At the r2SCAN level, an O atom (of a hydroxyl; neighbours In at 2.08 Å (which has 4 O), In at 2.18 Å (6 O); H at 0.977 Å; 0.98 Å from the defect) at interstitial H (charge -1; as a hydroxyl; nearest metals In at 2.6 Å, Zn at 2.7 Å, In at 2.7 Å, Ga at 3.0 Å and Ga at 3.1 Å) in amorphous InGaZnO4 of low density (4.75 g/cm³) (remark: not checked against measurements; a learned potential made the glass; metals trap two of the electrons, and in HSE06 such forms are almost never as stable as charge +1; without the cell's charged background, about 0.2 eV higher per unit of positive charge; with the core hole its sign may differ) shows an initial-state contribution to the O 1s binding energy shift from the average over O atoms in the defect-free film of 0.40 eV and an initial-state O 1s core-level shift (CLS) from the same atom's binding energy in the pristine structure of 0.69 eV.
At the r2SCAN+rVV10 level, CpH adsorbed on α-cristobalite SiO2(101) with 4.9 single silanols per nm² (adsorbed as the whole molecule, 0.61 per square nanometre) (remark: this method missed its lab check) shows an adsorption energy, negative when adsorption is favourable of -0.55 eV.